First-principles data

Within PBE0, copper hydroxyfluoride (Pna2_1) is found to have a magnetic moment of 0.00 μB per atom.